DFT results

At the DFT (r2SCAN) level, SnPb2GeSe4 in P4/mmm (remark: doubtful: the cell and its end members may not have kept one structure) shows a mixing enthalpy with respect to Pm-3m SnPb3Se4 and Pm-3m SnGe3Se4 of 36.34 meV/atom.

According to vdW-DF, the point defect V_S⁰ (next to 3 Ta) in TaWS4 in P-6m2 (pure-element reservoirs, 24-atom supercell) (remark: doubtful: it includes the strain energy of another functional's geometry) has a defect formation enthalpy ΔHf of 2.67 eV.

At the DFT (LDA) level, a freestanding sheet of CrSiTe3 (chromium silicon tritelluride) in R-3 (layer count 1) shows a CBM effective mass of 0.61 mₑ.

According to DFT (PBEsol), a (010)-oriented surface of RbO in Immm (11.9 Å thin film) has an E_vac − E_CBM of 1.35 eV.

At the DFT (PBEsol) level, a (010)-oriented surface of CoPtCu5 in Cm (3.9 Å thin film) shows an average DOS within approximately ±0.2 eV of the Fermi level of 0.759 states/eV per atom, a spin polarisation of the electronic states near the Fermi level of -43.56 % and a largest on-site spin moment of 1.837 Bohr magnetons.

According to PBE+D3(BJ), Ga2Te2ClI in P2/m has a lattice constant a of 5.969 angstrom, a b-axis length of 4.118 angstrom, a c lattice constant of 15.23 angstrom, a ρ_calc of 4.943 g/cm³, an average nearest-neighbour interatomic distance of 2.487 angstrom and a conventional unit-cell parameter β of 90.17 degrees.

According to hybrid DFT (HSE06), Ga4NP3 in P-4m2 has a calculated widest band gap in the vicinity of the Fermi level of 1.351 eV and a calculated gap between the highest occupied and lowest unoccupied levels of 1.351 eV.

According to PW91, the (010) surface of Co4Pd in Immm (7.1 Å film) (remark: doubtful: it includes the strain energy of another functional's geometry) has a surface energy γ of 2.39 J m-2.